First-principles data

r2SCAN with HSE06 band edges run on BaAl(BO3)F2 (BABF) (No. 190), Be-on-B substitution (Be(B)), in the growth environment that most promotes this defect (remark: further charges may be stable) finished: formation energy with Fermi level in mid gap = 0.53 eV
r2SCAN with HSE06 band edges run on akimotoite (magnesium metasilicate), P-on-Si substitution (P(Si)), in the growth environment that most promotes this defect finished: formation energy with Fermi level in mid gap = 1.73 eV
r2SCAN with HSE06 band edges run on SrY2O4 (Fd-3m), Sr vacancy, in the growth that favours it most finished: formation energy with Fermi level in mid gap = 2.28 eV
r2SCAN with HSE06 band edges run on VBiCa2O6 (No. 36), Sn-on-Bi substitution (Sn(Bi)), in the growth environment that most promotes this defect finished: formation energy with Fermi level in mid gap = 1.32 eV
r2SCAN with HSE06 band edges run on α-cuprous aluminum tetrachloride, Mg-on-Al substitution (Mg(Al)), in the growth environment that most promotes this defect (remark: further charges may be stable) finished: formation energy with Fermi level in mid gap = 0.14 eV
r2SCAN with HSE06 band edges run on Ruddlesden–Popper In2La2BaO7, Ba-site vacancy (V(Ba)), in the growth environment that most promotes this defect finished: formation energy with Fermi level in mid gap = 1.06 eV
r2SCAN with HSE06 band edges run on SnSrTeO6 (No. 149), La-on-Sr substitution (La(Sr)), in the growth environment that most promotes this defect (remark: further charges may be stable) finished: formation energy with Fermi level in mid gap = -0.55 eV
r2SCAN+rVV10 with HSE06 band edges run on SrBa2As4 (No. 43), H interstitial defect (H(i)), in the growth environment that most promotes this defect (remark: further charges may be stable) finished: formation energy with Fermi level in mid gap = 1.05 eV